- ferroelectric orthorhombic HfO2(210) covered by layered LiNbO2(0001): r2SCAN+rVV10 with HSE06 band edges VBO (LiNbO2 − HfO2) 3.78 eV, CBO (LiNbO2 − HfO2) 0.0958 eV
- SrF2(110)/Pd(111) interface: r2SCAN+rVV10 with HSE06 band edges n-type Schottky barrier height 4.85 eV